Simulation summary

Task: estimate the DFT (r2SCAN) result for CaPdSeO6 (P312) (at 600 K).
Answer: a-axis lattice thermal conductivity 9.3 W m-1 K-1, lattice thermal conductivity along the b axis 9.3 W m-1 K-1 and c-axis lattice thermal conductivity 3.0 W m-1 K-1

Task: estimate the PBEsol+SOC result for alpha-pentatantalum trisilicide.
Answer: intraband plasma frequency Ωp 2.0 eV, rms electron speed at EF 0.25 ×10⁶ m/s, spin-summed Fermi-level DOS 0.38 per eV per atom, λep 0.34, transport EPC parameter 0.34 and energy below which phonons contribute 50% of the transport coupling constant λtr 16 meV